Calculated properties

Compound  Symmetry  Case  Functional  Remark  Result
oxidation by aqueous H2O2 of the Si–Si bond in silicon modeled as a Si(SiH3)(OH)2–SiH3 cluster  -  no further explicit waters, etchant at 1 mol/L, one-step oxidation  DLPNO-CCSD(T)/CBS//B3LYP-D4 plus ωB97M-V/SMD solvation  this method missed its lab check  Gibbs energy barrier at 25 °C (largest rise from the reactants or any minimum reached first) 114.0 kJ/mol; log10 of the Eyring rate per bond in s⁻¹ (25 °C, 1 mol/L of etchant) -7.2
ZrSiO4  I41/amd  La on Zr's site next to interstitial H, charge +2, spin 1, about C1 symmetry, nucleus: O with 1 Si at 1.64 Å and 2 Zr at 2.15 to 2.79 Å, with the most spin  HSE  the defect's images may have set the spin's place  net p spin on the atom (in its PAW sphere) 0.543 electrons
α-Al2O3  -  Rh(Al), charge -2, spin 1, about C3 symmetry, nucleus: O with 4 Al at 1.80 to 2.08 Å, 4.25 Å from the atom with the most spin, mean of 3 alike  HSE  -  isotropic ¹⁷O hyperfine coupling a -1.84 MHz; axial ¹⁷O hyperfine coupling b (A∥ = a + 2b) -0.27 MHz; net spin on the atom (in its Voronoi cell) 0.003 electrons; net p spin on the atom (in its PAW sphere) 0.002 electrons
adsorbate-free Cu(100) surface  -  ordered monolayer of the alkyne C8H6 (R-C≡CH → RCC* + ½ H2, R = phenyl), surface density 4.51 molecules per nm², 2 in each cell  r2SCAN+rVV10 on rev-vdW-DF2 geometries  this kind of calculation missed its lab check; such changes were mostly too negative  change in work function on coating -1.63 eV
amorphous Ga-Zn oxide (Ga:Zn = 5:1)  -  O atom (neighbours Ga at 1.83 Å (which has 4 O), Ga at 1.88 Å (4 O), Ga at 1.99 Å (6 O); 2.36 Å from the defect) at interstitial H (charge -1; as H on metal; nearest metals Zn at 1.6 Å, Ga at 1.7 Å, Ga at 3.0 Å, Ga at 3.1 Å and Ga at 3.6 Å)  HSE06 on r2SCAN geometries  such values missed their lab check; a learned potential made the glass; usually not the lowest form at this charge  quadrupole coupling C_Q of ¹⁷O 6.53 MHz; field-gradient asymmetry η 0.49
alpha-cristobalite SiO2 (101) surface bearing 4.9 F per square nanometre  -  ligand transfer F* + TiBr4 → Br* + TiFBr3, which hands Br to a top Si atom (originally bonded to 3 O and 1 F), cell area 1.63 nm²  RPBE//r2SCAN+rVV10  not checked against measurements  adsorption energy before reaction (negative if bound) 0.24 eV; reaction energy (from the separated reactants to the separated products) 0.39 eV; reaction energy (from the separated reactants to the adsorbed products, before desorption) 0.64 eV; desorption energy of the gaseous product -0.25 eV
4H-SiC  P63mc  Mg on Si's site next to Ti on Si's site, 4H polytype, charge -2, on the Si site with 4 C at 1.88 to 1.89 Å, atom: Mg with 4 C at 2.08 to 2.09 Å, part of the defect  HSE06 ΔSCF on r2SCAN geometries  such values missed their lab check, which had only other elements; the frozen core may make Mg's shifts 10 to 20% too large  core-level Mg 2p binding-energy shift (relative to Mg on Si's site at charge -2) 0.15 eV
the reaction Ni(iPr-amd)2* → Ni(CH3CH(CH2)NC(CH3)NCH(CH3)CH3)(iPr-amd)* + H* on Al/Ni-terminated NiAl(110) precovered with 21.9 Ni per nm²  -  1.64 nm² cell, iPr-amd: N,N'-diisopropylacetamidinate  optB88-vdW//rev-vdW-DF2  the same calculation in rev-vdW-DF2 missed its lab check on clean surfaces' barriers; the barrier may be far too high, as the path may not begin at the reactant's lowest pose; the surface itself rearranges; the program warned about an electronic state; the clean surface was searched harder than the layer; it binds differently on the clean surface  energy of the transition state less that on the clean surface, both relative to the gas -2.27 eV
amorphous oxide of Ga and Zn in the atomic ratio 1:5  -  Zn atom (with a share of the trapped electrons; neighbours O at 1.95, 2.01 and 2.09 Å; nearest metal Ga at 2.54 Å; 1.67 Å from the defect) at an O vacancy with one H 2.1 Å away (charge -1; as H on metal; the missing O was bonded to 1 Ga and 2 Zn; the metals nearest to the vacant site are Ga at 1.4 Å, Zn at 1.7 Å, Zn at 1.7 Å, Zn at 2.9 Å and Ga at 3.2 Å)  r²SCAN  such values missed their lab check; a learned potential made the glass; metals trap two of the electrons, and in HSE06 such forms are almost never as stable as charge +1  quadrupole coupling C_Q of ⁶⁷Zn -15.6 MHz; field-gradient asymmetry η 0.85
W on Ga's site with added F near the interface of amorphous HfO2 on amorphous InGaZnO4  -  1.4 Å into the amorphous InGaZnO4 from interface 1  r²SCAN  one site in one model; includes a wider rearrangement of the stack; not checked against measurements  binding energy (positive if bound) relative to a free F atom (Fermi level at the VBM of amorphous InGaZnO4) 1.83 eV; binding energy (positive if bound) relative to a free F atom (Fermi level at mid-gap of amorphous InGaZnO4) 2.59 eV; binding energy (positive if bound) relative to a free F atom (Fermi level at the CBM of amorphous InGaZnO4) 3.34 eV
gas-phase dissociative ionization e⁻ + In(OH)(Me-amd)2 → In(OH)(Me-amd) + Me-amd⁺ (rearranged) + 2 e⁻  -  Me-amd: N,N'-dimethylacetamidinato  r2SCAN-D4//ωB97X-D3(BJ)  not checked against measurements  thermochemical threshold energy at 0 K 11.28 eV
gaseous Ta(iPr-guan)(C5Me5)(NtBu)  -  of the crystal in space group P21/c, Z = 4 (primitive cell)  r2SCAN on an unrelaxed geometry taken from a crystal  -  energy of the S = 3/2 state relative to the S = 1/2 state 376 kJ/mol
gaseous Os(CO)4  -  -  PBE0-D3(BJ)  -  intrinsic atomic orbital charge on the central Os 0.29 e
reaction of GeCl(NH2)3 with NH3 to form Ge(NH2)4 and HCl in the gas phase  -  -  transition-state theory with Eckart tunneling on ωB97M-V//ωB97X-D3(BJ)  this method missed its lab check on rates  log10 of the rate constant in cm³ molecule⁻¹ s⁻¹ (100 °C, high-pressure limit) -19.4; log10 of the rate constant in cm³ molecule⁻¹ s⁻¹ (200 °C, high-pressure limit) -17.5; log10 of the rate constant in cm³ molecule⁻¹ s⁻¹ (300 °C, high-pressure limit) -16.6; log10 of the rate constant in cm³ molecule⁻¹ s⁻¹ (400 °C, high-pressure limit) -16.2
CH2CH2OH adsorbed on Ir(111) precovered with 1.9 (Cp) per nm²  -  1.61 nm² cell  optB88-vdW//rev-vdW-DF2  the same calculation in rev-vdW-DF2 missed its lab check on clean surfaces; the layer has a lower arrangement that the search missed  formation energy (against CH4(g), H2O(g) and H2(g)) 1.31 eV
ZnO  -  Au(Zn), net magnetization 0 μB (q = +1), 1 μB (q = 0)  HISS  a lower electronic state was found; one vibration describes it poorly; such values missed their lab check  Huang Rhys factor (charge +1, from the geometry of charge 0) 34; effective phonon energy (charge +1, along the +1/0 configuration coordinate) 42 meV; Huang Rhys factor (charge 0, from the geometry of charge +1) 49; effective phonon energy (charge 0, along the +1/0 configuration coordinate) 41 meV